r2SCAN shifted to the HSE06 gap gives Ba3F8 (Cm) a long-wavelength refractive index of 1.60, an ion-clamped dielectric constant of 2.57, a refractive index at a wavelength of 589 nm of 1.65, a double refraction at long wavelengths of 0.160, a birefringence at 589 nm of 0.206 and an Abbe coefficient of 14.
r2SCAN shifted to the HSE06 gap predicts that NaYZn(SO<sub>4</sub>)<sub>3</sub> (R3c, no. 161) has a long-wavelength refractive index of 1.56, an ion-clamped dielectric constant of 2.44, a refractive index at a wavelength of 589 nm of 1.57, a double refraction at long wavelengths of 0.009, a birefringence at 589 nm of 0.009 and an Abbe coefficient of 71.
r2SCAN shifted to the HSE06 gap with spin–orbit coupling predicts that TlMgVO<sub>4</sub> (F-43m, no. 216) has a long-wavelength refractive index of 1.81, an ion-clamped dielectric constant of 3.26, a refractive index at a wavelength of 589 nm of 1.86, an Abbe coefficient of 23, a direct absorption onset at α = 1 μm⁻¹ of 4.44 eV and a calculated E<sub>onset</sub> − E<sub>g</sub> of 0.00 eV.
r2SCAN+rVV10 shifted to the HSE06 gap gives C<sub>14</sub>H<sub>11</sub>ClO<sub>2</sub> (P-1, no. 2) a long-wavelength refractive index of 1.85, an ion-clamped dielectric constant of 3.42, a refractive index at a wavelength of 589 nm of 1.93, a double refraction at long wavelengths of 0.434, a birefringence at 589 nm of 0.539 and an Abbe coefficient of 13.
r2SCAN+U shifted to the HSE06 gap gives K<sub>3</sub>MnF<sub>6</sub> (P2<sub>1</sub>/c, no. 14) a long-wavelength refractive index of 1.43, an ion-clamped dielectric constant of 2.05, a refractive index at a wavelength of 589 nm of 1.44, a double refraction at long wavelengths of 0.048, a birefringence at 589 nm of 0.052 and an Abbe coefficient of 70.
r2SCAN+rVV10 shifted to the HSE06 gap gives C30H22N2S6 (P-1) a long-wavelength refractive index of 2.48, an ion-clamped dielectric constant of 6.15, a refractive index at a wavelength of 589 nm of 2.25, a double refraction at long wavelengths of 0.910, a birefringence at 589 nm of 1.014 and a direct absorption onset at α = 1 μm⁻¹ of 0.59 eV.
r2SCAN+U shifted to the HSE06 gap gives V<sub>4</sub>O<sub>7</sub>F<sub>5</sub> (P1, no. 1) a long-wavelength refractive index of 2.12, an ion-clamped dielectric constant of 4.47, a refractive index at a wavelength of 589 nm of 2.23, a double refraction at long wavelengths of 0.264, a birefringence at 589 nm of 0.310 and a direct absorption onset at α = 1 μm⁻¹ of 2.37 eV.
r2SCAN+U shifted to the HSE06 gap gives RbCdVF6 (Imma) a long-wavelength refractive index of 1.51, an ion-clamped dielectric constant of 2.27, a refractive index at a wavelength of 589 nm of 1.52, a double refraction at long wavelengths of 0.043, a birefringence at 589 nm of 0.045 and an Abbe coefficient of 61.
r2SCAN shifted to the HSE06 gap predicts that HfTiON<sub>2</sub> (I4mm, no. 107) has a long-wavelength refractive index of 2.40, an ion-clamped dielectric constant of 5.76, a refractive index at a wavelength of 589 nm of 2.62, a double refraction at long wavelengths of 0.381, a birefringence at 589 nm of 0.594 and a direct absorption onset at α = 1 μm⁻¹ of 2.54 eV.
r2SCAN shifted to the HSE06 gap gives Ce2MgN2Se2 (C2/m) a long-wavelength refractive index of 3.06, an ion-clamped dielectric constant of 9.39, a refractive index at a wavelength of 589 nm of 3.97, a double refraction at long wavelengths of 0.278, a birefringence at 589 nm of 0.299 and a direct absorption onset at α = 1 μm⁻¹ of 1.84 eV.
r2SCAN+rVV10 shifted to the HSE06 gap gives Cs<sub>2</sub>CeSc<sub>2</sub>S<sub>6</sub> (C2/m, no. 12) a long-wavelength refractive index of 2.24, an ion-clamped dielectric constant of 5.01, a refractive index at a wavelength of 589 nm of 2.40, a double refraction at long wavelengths of 0.193, a birefringence at 589 nm of 0.288 and a direct absorption onset at α = 1 μm⁻¹ of 2.82 eV.
r2SCAN shifted to the HSE06 gap gives Li<sub>6</sub>NI<sub>3</sub> (I4/m, no. 87) a long-wavelength refractive index of 1.99, an ion-clamped dielectric constant of 3.95, a refractive index at a wavelength of 589 nm of 2.06, a double refraction at long wavelengths of 0.006, a birefringence at 589 nm of 0.003 and an Abbe coefficient of 18.
r2SCAN shifted to the HSE06 gap with spin–orbit coupling predicts that Tl<sub>3</sub>La<sub>2</sub>BiSe<sub>6</sub> (C2/m, no. 12) has a long-wavelength refractive index of 3.14, an ion-clamped dielectric constant of 9.85, a refractive index at a wavelength of 589 nm of 4.03, a double refraction at long wavelengths of 0.049, a birefringence at 589 nm of 0.057 and a direct absorption onset at α = 1 μm⁻¹ of 1.72 eV.
r2SCAN shifted to the HSE06 gap predicts that Fr<sub>2</sub>KRhF<sub>6</sub> (Fm-3m, no. 225) has a long-wavelength refractive index of 1.59, an ion-clamped dielectric constant of 2.54, a refractive index at a wavelength of 589 nm of 1.61, an Abbe coefficient of 70, a direct absorption onset at α = 1 μm⁻¹ of 7.65 eV and a calculated E<sub>onset</sub> − E<sub>g</sub> of 3.04 eV.
r2SCAN+rVV10 shifted to the HSE06 gap predicts that ordered SrSe<sub>0.25</sub>S<sub>0.75</sub> (Pm-3m, no. 221) has a long-wavelength refractive index of 2.10, an ion-clamped dielectric constant of 4.41, a refractive index at a wavelength of 589 nm of 2.19, an Abbe coefficient of 17, a direct absorption onset at α = 1 μm⁻¹ of 3.83 eV and a calculated E<sub>onset</sub> − E<sub>g</sub> of 0.49 eV.
r2SCAN+U+rVV10 shifted to the HSE06 gap gives Cs2VIBr5 (I4mm) a long-wavelength refractive index of 2.16, an ion-clamped dielectric constant of 4.68, a refractive index at a wavelength of 589 nm of 2.35, a double refraction at long wavelengths of 0.041, a birefringence at 589 nm of 0.354 and a direct absorption onset at α = 1 μm⁻¹ of 1.41 eV.
r2SCAN shifted to the HSE06 gap predicts that YCo(CN)<sub>6</sub> (yttrium hexacyanocobaltate) (P6<sub>3</sub>/mmc, no. 194) has a long-wavelength refractive index of 1.56, an ion-clamped dielectric constant of 2.43, a refractive index at a wavelength of 589 nm of 1.58, a double refraction at long wavelengths of 0.024, a birefringence at 589 nm of 0.026 and an Abbe coefficient of 38.
r2SCAN+rVV10 shifted to the HSE06 gap predicts that ZnInGaTe<sub>2</sub>S<sub>2</sub> (C2, no. 5) has a long-wavelength refractive index of 2.67, an ion-clamped dielectric constant of 7.13, a refractive index at a wavelength of 589 nm of 2.98, a double refraction at long wavelengths of 0.114, a birefringence at 589 nm of 0.173 and a direct absorption onset at α = 1 μm⁻¹ of 2.24 eV.
r2SCAN+rVV10 shifted to the HSE06 gap gives C15H17N3O3S (P-1) a long-wavelength refractive index of 1.95, an ion-clamped dielectric constant of 3.79, a refractive index at a wavelength of 589 nm of 2.15, a double refraction at long wavelengths of 0.815, a birefringence at 589 nm of 1.224 and a direct absorption onset at α = 1 μm⁻¹ of 2.85 eV.
r2SCAN+rVV10 shifted to the HSE06 gap predicts that IrBr<sub>2</sub>Cl (C2/m, no. 12) has a long-wavelength refractive index of 2.30, an ion-clamped dielectric constant of 5.27, a refractive index at a wavelength of 589 nm of 2.42, a double refraction at long wavelengths of 0.226, a birefringence at 589 nm of 0.282 and an Abbe coefficient of 12.
r2SCAN+rVV10 shifted to the HSE06 gap gives KIn<sub>2</sub>PuBr<sub>6</sub> (R3, no. 146) a long-wavelength refractive index of 1.87, an ion-clamped dielectric constant of 3.50, a refractive index at a wavelength of 589 nm of 1.92, a double refraction at long wavelengths of 0.030, a birefringence at 589 nm of 0.035 and an Abbe coefficient of 24.
r2SCAN shifted to the HSE06 gap predicts that MgSiF<sub>6</sub> (magnesium hexafluorosilicate) (Fm-3m, no. 225) has a long-wavelength refractive index of 1.33, an ion-clamped dielectric constant of 1.78, a refractive index at a wavelength of 589 nm of 1.34, an Abbe coefficient of 150, a direct absorption onset at α = 1 μm⁻¹ of 10.93 eV and a calculated E<sub>onset</sub> − E<sub>g</sub> of 0.91 eV.
r2SCAN shifted to the HSE06 gap predicts that Lu2CrH6 (Fm-3m) has a long-wavelength refractive index of 2.91, an ion-clamped dielectric constant of 8.45, a refractive index at a wavelength of 589 nm of 3.21, a direct absorption onset at α = 1 μm⁻¹ of 1.66 eV, a calculated E<sub>onset</sub> − E<sub>g</sub> of 0.06 eV and a direct absorption onset at α = 10 μm⁻¹ of 1.91 eV.
r2SCAN+U shifted to the HSE06 gap gives Mg<sub>6</sub>ZnVO<sub>8</sub> (P4/mmm, no. 123) a long-wavelength refractive index of 1.81, an ion-clamped dielectric constant of 3.28, a refractive index at a wavelength of 589 nm of 1.84, a double refraction at long wavelengths of 0.020, a birefringence at 589 nm of 0.026 and a direct absorption onset at α = 1 μm⁻¹ of 4.87 eV.
r2SCAN+U shifted to the HSE06 gap predicts that ZnIn<sub>2</sub>CrF<sub>6</sub> (I4/mmm, no. 139) has a long-wavelength refractive index of 1.88, an ion-clamped dielectric constant of 3.54, a refractive index at a wavelength of 589 nm of 1.95, a double refraction at long wavelengths of 0.012, a birefringence at 589 nm of 0.008 and an Abbe coefficient of 17.
In experiments on Zn3(BO3)2 (phase not stated), the refractive index is 1.72 (at 589 nm, greatest principal value). r2SCAN shifted to the HSE06 gap gives monoclinic zinc orthoborate a long-wavelength refractive index of 1.69, an ion-clamped dielectric constant of 2.86, a refractive index at a wavelength of 589 nm of 1.71, a double refraction at long wavelengths of 0.078, a birefringence at 589 nm of 0.082 and an Abbe coefficient of 57.
r2SCAN+rVV10 shifted to the HSE06 gap gives Rb<sub>2</sub>SmErS<sub>4</sub> (P2/m, no. 10) a long-wavelength refractive index of 2.16, an ion-clamped dielectric constant of 4.66, a refractive index at a wavelength of 589 nm of 2.26, a double refraction at long wavelengths of 0.093, a birefringence at 589 nm of 0.118 and an Abbe coefficient of 15.
r2SCAN shifted to the HSE06 gap gives RbFeHfS3 (P-1) a long-wavelength refractive index of 2.74, an ion-clamped dielectric constant of 7.50, a refractive index at a wavelength of 589 nm of 2.88, a double refraction at long wavelengths of 0.714, a birefringence at 589 nm of 0.932 and a direct absorption onset at α = 1 μm⁻¹ of 0.96 eV.
r2SCAN shifted to the HSE06 gap with spin–orbit coupling gives YBi<sub>7</sub>Ti<sub>6</sub>O<sub>24</sub> (P1, no. 1) a long-wavelength refractive index of 2.37, an ion-clamped dielectric constant of 5.63, a refractive index at a wavelength of 589 nm of 2.46, a double refraction at long wavelengths of 0.052, a birefringence at 589 nm of 0.062 and an Abbe coefficient of 21.
r2SCAN shifted to the HSE06 gap gives KNa<sub>2</sub>TaO<sub>4</sub> (I-42m, no. 121) a long-wavelength refractive index of 1.67, an ion-clamped dielectric constant of 2.78, a refractive index at a wavelength of 589 nm of 1.69, a double refraction at long wavelengths of 0.001, a birefringence at 589 nm of 0.001 and an Abbe coefficient of 46.
r2SCAN+rVV10 shifted to the HSE06 gap predicts that Na2BeTe2 (Ibam) has a long-wavelength refractive index of 2.34, an ion-clamped dielectric constant of 5.47, a refractive index at a wavelength of 589 nm of 2.49, a double refraction at long wavelengths of 0.109, a birefringence at 589 nm of 0.131 and an Abbe coefficient of 12.
r2SCAN shifted to the HSE06 gap gives BaRhRuO<sub>6</sub> (P312, no. 149) a long-wavelength refractive index of 3.30, an ion-clamped dielectric constant of 10.9, a refractive index at a wavelength of 589 nm of 1.57, a double refraction at long wavelengths of 1.301, a birefringence at 589 nm of 0.385 and a direct absorption onset at α = 1 μm⁻¹ of 1.24 eV.